Computed values

Within r²SCAN+U+rVV10, Rb3TiCl4F2 (I4/mmm, #139) is found to have a nearest neighbours (Ti–F) of 1.86 Å, a nearest neighbours (Ti–Cl) of 2.49 Å, a nearest neighbours (Rb–F) of 2.61 Å and a nearest neighbours (Rb–Cl) of 3.05 Å.
Within r²SCAN+rVV10, C30H24MnN4O8 (P-1, #2) is found to have a nearest neighbours (H–O) of 0.99 Å, a nearest neighbours (N–H) of 1.03 Å, a nearest neighbours (H–C) of 1.08 Å, a nearest neighbours (C–O) of 1.25 Å, a nearest neighbours (N–C) of 1.34 Å and a nearest neighbours (C–C) of 1.36 Å.
Within r²SCAN, La6CoNi2 (P21/c, #14) is found to have a nearest neighbours (La–Co) of 2.60 Å and a nearest neighbours (La–Ni) of 2.82 Å.
Within r²SCAN, ScZnSb2 (Cm, #8) is found to have a nearest neighbours (Zn–Sb) of 2.76 Å and a nearest neighbours (Sc–Sb) of 2.96 Å.
LaY2Fe9 (R-3m, #166) was studied in r²SCAN, where its nearest neighbours (Fe–Fe) equals 2.52 Å, its nearest neighbours (Y–Fe) equals 3.00 Å and its nearest neighbours (La–Fe) equals 3.02 Å.
BaNiSn3 (Pmn21) was studied in r²SCAN, where its nearest neighbours (Ni–Sn) equals 2.45 Å and its nearest neighbours (Ba–Sn) equals 3.35 Å.
Within r²SCAN, LaYPd5Ga2 (P4/mmm, #123) is found to have a nearest neighbours (Pd–Ga) of 2.47 Å, a nearest neighbours (La–Pd) of 3.00 Å, a nearest neighbours (Pd–Pd) of 3.00 Å and a nearest neighbours (Y–Ga) of 3.25 Å.
NaPbErCl6 (P-31c, #163) was studied in r²SCAN+rVV10, where its nearest neighbours (Er–Cl) equals 2.61 Å, its nearest neighbours (Na–Cl) equals 2.74 Å and its nearest neighbours (Pb–Cl) equals 2.89 Å.
Ba2PuRuO6 (Fm-3m, #225) was studied in r²SCAN, where its nearest neighbours (Ru–O) equals 2.00 Å, its nearest neighbours (Pu–O) equals 2.18 Å and its nearest neighbours (Ba–O) equals 2.96 Å.
Within r²SCAN, BaZrNb2O8 (P-3m1, #164) is found to have a nearest neighbours (Nb–O) of 1.77 Å, a nearest neighbours (Zr–O) of 2.08 Å and a nearest neighbours (Ba–O) of 2.82 Å.
BaCuAmSe3 (Cmcm) was studied in r²SCAN+rVV10, where its nearest neighbours (Cu–Se) equals 2.45 Å, its nearest neighbours (Am–Se) equals 2.85 Å and its nearest neighbours (Ba–Se) equals 3.26 Å.
Within r²SCAN, SrCaGa2Sn2 (P63/mmc, #194) is found to have a nearest neighbours (Ga–Sn) of 2.73 Å, a nearest neighbours (Sr–Ga) of 3.16 Å and a nearest neighbours (Ca–Sn) of 3.29 Å.